Computed values

monoclinic K2CaCu2Cl6 (C2/m, monoclinic) | r²SCAN+rVV10 | electrons per atom (filled shells, K 3p): 6.0 | band centre from the valence band top (filled shells, K 3p): -13.55 eV | electrons per atom (filled shells, Cu 3d): 9.8 | band centre from the valence band top (filled shells, Cu 3d): -0.85 eV | electrons per atom (filled shells, Cl 3p): 5.7 | band centre from the valence band top (filled shells, Cl 3p): -3.72 eV
tetragonal CaPdBi2 (P4/nmm, tetragonal) | r²SCAN+rVV10 | electrons per atom (filled shells, Pd 4d): 9.4 | band centre from the Fermi level (filled shells, Pd 4d): -3.11 eV | electrons per atom (filled shells, Bi 6s): 1.8 | band centre from the Fermi level (filled shells, Bi 6s): -10.99 eV | electrons per atom (filled shells, Bi 6p): 3.6 | band centre from the Fermi level (filled shells, Bi 6p): -2.64 eV
hexagonal HfAsH (P-6m2, hexagonal) | DFT-r2SCAN | electrons per atom (filled shells, Hf 5d): 3.0 | band centre from the valence band top (filled shells, Hf 5d): -3.98 eV | electrons per atom (filled shells, As 4s): 1.5 | band centre from the valence band top (filled shells, As 4s): -11.61 eV | electrons per atom (filled shells, As 4p): 3.7 | band centre from the valence band top (filled shells, As 4p): -3.36 eV
cubic Ta3RhAl2C (Fd-3m, cubic) | DFT-r2SCAN | electrons per atom (filled shells, Ta 5d): 3.9 | band centre from the Fermi level (filled shells, Ta 5d): -3.03 eV | electrons per atom (filled shells, Rh 4d): 8.4 | band centre from the Fermi level (filled shells, Rh 4d): -3.32 eV | electrons per atom (filled shells, Al 3p): 2.4 | band centre from the Fermi level (filled shells, Al 3p): -3.57 eV
La2IrPt4Ga3 (P-4m2) | DFT-r2SCAN | electrons per atom (filled shells, Pt 5d): 8.9 | band centre from the Fermi level (filled shells, Pt 5d): -3.79 eV | electrons per atom (filled shells, Ga 4s): 1.2 | band centre from the Fermi level (filled shells, Ga 4s): -7.08 eV | electrons per atom (filled shells, Ga 4p): 2.1 | band centre from the Fermi level (filled shells, Ga 4p): -3.53 eV
orthorhombic La2Zn3In3 (Pmmm, orthorhombic) | DFT-r2SCAN | electrons per atom (filled shells, In 5s): 1.3 | band centre from the Fermi level (filled shells, In 5s): -5.11 eV | electrons per atom (filled shells, In 5p): 2.2 | band centre from the Fermi level (filled shells, In 5p): -2.27 eV
quaternary Heusler MnCoNiSn (F-43m) | DFT-r2SCAN | electrons per atom (filled shells, Sn 5s): 1.4 | band centre from the Fermi level (filled shells, Sn 5s): -9.08 eV | electrons per atom (filled shells, Sn 5p): 3.4 | band centre from the Fermi level (filled shells, Sn 5p): -4.48 eV
TiNb2Rh9 (P4/mmm) | DFT-r2SCAN | electrons per atom (filled shells, Ti 3d): 2.7 | band centre from the Fermi level (filled shells, Ti 3d): -2.40 eV | electrons per atom (filled shells, Nb 4d): 4.0 | band centre from the Fermi level (filled shells, Nb 4d): -3.21 eV | electrons per atom (filled shells, Rh 4d): 8.2 | band centre from the Fermi level (filled shells, Rh 4d): -2.96 eV
ScPd2Ga (Fm-3m) | DFT-r2SCAN | electrons per atom (filled shells, Sc 3d): 1.7 | band centre from the Fermi level (filled shells, Sc 3d): -2.79 eV | electrons per atom (filled shells, Pd 4d): 9.3 | band centre from the Fermi level (filled shells, Pd 4d): -3.58 eV | electrons per atom (filled shells, Ga 4s): 1.2 | band centre from the Fermi level (filled shells, Ga 4s): -6.92 eV
orthorhombic Nb4Ir5Ga (Pmmm, orthorhombic) | DFT-r2SCAN | electrons per atom (filled shells, Ga 4p): 2.3 | band centre from the Fermi level (filled shells, Ga 4p): -4.47 eV
tetragonal Y2MnAg (P4/mmm, tetragonal) | DFT-r2SCAN | electrons per atom (filled shells, Y 4d): 2.3 | band centre from the Fermi level (filled shells, Y 4d): -1.64 eV | electrons per atom (filled shells, Mn 3d): 5.4 | band centre from the Fermi level (filled shells, Mn 3d): -3.43 eV | electrons per atom (filled shells, Ag 4d): 9.7 | band centre from the Fermi level (filled shells, Ag 4d): -5.20 eV
monoclinic RbH2PO3Se (Cm, monoclinic) | DFT-r2SCAN | electrons per atom (filled shells, O 2p): 5.0 | band centre from the valence band top (filled shells, O 2p): -4.56 eV | electrons per atom (filled shells, Se 4p): 4.7 | band centre from the valence band top (filled shells, Se 4p): -0.81 eV
monoclinic C11H16Cl3N3OV (P21, monoclinic) | r²SCAN+rVV10 | electrons per atom (filled shells, C 2p): 2.8 | band centre from the valence band top (filled shells, C 2p): -5.45 eV | electrons per atom (filled shells, O 2p): 4.5 | band centre from the valence band top (filled shells, O 2p): -3.63 eV | electrons per atom (filled shells, Cl 3p): 5.6 | band centre from the valence band top (filled shells, Cl 3p): -2.44 eV
Tl3Pu2VS6 (C2/m) | DFT-r2SCAN | electrons per atom (filled shells, V 3d): 3.6 | band centre from the Fermi level (filled shells, V 3d): -1.74 eV | electrons per atom (filled shells, S 3p): 4.6 | band centre from the Fermi level (filled shells, S 3p): -3.06 eV
triclinic AgBSe2 (P-1, triclinic) | r²SCAN+rVV10 | electrons per atom (filled shells, Ag 4d): 9.9 | band centre from the valence band top (filled shells, Ag 4d): -3.50 eV | electrons per atom (filled shells, B 2p): 2.3 | electrons per atom (filled shells, Se 4p): 4.3 | band centre from the valence band top (filled shells, Se 4p): -3.26 eV
orthorhombic BaNiIn4 (Cmcm, orthorhombic) | DFT-r2SCAN | electrons per atom (filled shells, In 5p): 2.2 | band centre from the Fermi level (filled shells, In 5p): -2.68 eV